DFT results

compound	space group	case	theory	remark	result
Al1 Ga1 In2 N6 Sc2	Pm	-	PBEsol	doubtful	electron effective mass 0.44 m0
C2 Hf1 Nb1	P4/mmm	-	PBEsol	-	unit-cell edge length a 3.199 angstrom; unit-cell edge length c 4.520 angstrom
(010)-oriented ordered Hf$_{0.5}$Ti$_{1.5}$N surface	Amm2	13.9 Å film	r²SCAN	-	electronic density of states near the Fermi level (within about 0.2 eV) 0.612 states/eV per atom
Al5 As6 Ga1	Pmm2	-	r²SCAN	-	calculated widest DOS gap near the Fermi level E$_{F}$ 1.780 eV; calculated highest occupied to lowest unoccupied eigenvalue gap 1.780 eV
(100)-oriented Ge1 Si1 W1 surface	I4mm	4.9 Å film	PBEsol	-	vacuum work function 4.87 eV
Fe5CoNi4	P2/m	(110) surface, 4.3 Å film	PBEsol	-	average nearest-neighbor distance 2.351 angstrom; film thickness (nucleus to nucleus) 3.504 angstrom; minimum distance between any two atoms 2.324 angstrom
C1 Hf3 N2	P$\bar{3}$m1	-	PBE	-	C$_{33}$ 460.8 GPa; C$_{44}$ 194.1 GPa
(100)-oriented Cs1 Li1 O4 Te1 surface	I$\bar{4}$	6.0 Å film	PBE	-	electron affinity 3.20 eV
ordered Mo$_{0.5}$W$_{0.5}$O$_{3}$	P$\bar{1}$	-	PBEsol	-	volume 13.4 Å³ per atom
(001)-oriented B20 CrSi surface	-	6.8 Å film	PBEsol	doubtful	surface energy per unit area 2.45 J/m^2
Al1 Hf1	-	slab model of the (11$\bar{2}$0) surface, about 8 Å thick, with Mg for the outermost Al	PBE	-	vacuum work function 3.34 eV
LaRhGe3	I4mm	(100) surface, 6.6 Å film	LDA	-	electronic density of states near the Fermi level (within about 0.2 eV) 0.383 states/eV per atom
TlInV2O6	R3	-	PBEsol	-	volume 24.1 Å³ per atom
Ge2 N4 Sn1	R3m	-	PBEsol	-	electron effective mass 0.15 m0
ordered Sn$_{0.5}$Ge$_{0.5}$O	-	nanosheet	PBEsol	-	calculated energy band gap 2.51 eV
ordered Cd$_{0.2}$Mg$_{0.6}$Zn$_{0.2}$Te	Pm	-	PBEsol	-	mean separation ⟨d⟩ between zinc and its 4 closest neighbors 2.669 angstrom; mean separation ⟨d⟩ between magnesium and its 4 closest neighbors 2.783 angstrom
CuO	P42/mmc	(101) surface, 7.6 Å film	PBEsol	-	average nearest-neighbor distance 1.856 angstrom; film thickness (nucleus to nucleus) 6.054 angstrom; minimum distance between any two atoms 1.818 angstrom
CaCdF4	P4/mmm	(101) surface, 12.7 Å film	WC	doubtful: it includes the strain energy of another functional's geometry	surface energy per unit area 0.42 J/m^2
fcc Ir	-	-	LDA	-	electronic density of states near the Fermi level (within about 0.4 eV) 0.915 states/eV per atom
ordered Ba$_{0.5}$Sr$_{0.5}$Pt$_{5}$	P6/mmm	-	MACE-MPA-0 (machine-learned potential)	-	E$_{f}$ -0.51 eV/atom
Ge3 Si2 Sn1	P3m1	Fe incorporated on the Sn sublattice, 1 in 4	PBEsol	-	substitutional energy 1.18 eV
Ba2SrTi3O9	Pm	neutral Ti vacancy (site 2 of 2), 30-atom cell	PBEsol	doubtful: it relaxed to a cell whose proportions differ from the given one's by over 8%	net μ$_{spin}$ per cell 4.001 μB; max. atomic spin moment m$_{s}$ 0.369 μB
Br1 O1 Y1	P4/nmm	-	PBEsol	-	calculated energy band gap 4.47 eV
S4 Se2 W3	Cm	-	rev-vdW-DF2	-	mean interlayer spacing ⟨d⟩ 6.322 angstrom
Al3 Ga2 N6 Sc1	C2/m	-	PBE0	-	calculated energy band gap 4.89 eV
ordered Zr$_{0.5}$Ti$_{0.5}$SSe	P$\bar{3}$m1	-	PBE+D3(BJ)	-	bulk modulus K 39 GPa
S1 Te1 W1	R3m	nanosheet, 2 layers	LDA	-	cleavage energy E$_{cl}$ 0.49 J/m^2
Ir1 Ni2 Si4 Zr1	Pm	-	PBEsol	-	volume 13.9 Å³ per atom
(010)-oriented Ag1 Co1 Sn2 surface	Pmn2$_{1}$	13.8 Å film	r²SCAN	-	electronic density of states near the Fermi level (within about 0.2 eV) 0.622 states/eV per atom
ordered In$_{0.5}$Ga$_{0.5}$ScO$_{3}$	R3	-	PBEsol	-	E$_{f}$ -2.65 eV/atom
(100)-oriented Ni1 Pd1 Si2 surface	Pmn2$_{1}$	8.5 Å film	PBEsol	-	average nearest-neighbor distance 2.295 angstrom; film thickness (nucleus to nucleus) 6.721 angstrom; minimum distance between any two atoms 2.211 angstrom
ordered YOBr$_{0.75}$Cl$_{0.25}$	I4mm	-	PBE	-	mass density 4.295 g/cm³; average nearest-neighbor distance 2.543 angstrom; unit-cell edge length a 5.426 angstrom; unit-cell edge length c 18.25 angstrom; mean separation ⟨d⟩ between chlorine and its 18 closest neighbors 3.767 angstrom; mean separation ⟨d⟩ between bromine and its 18 closest neighbors 3.819 angstrom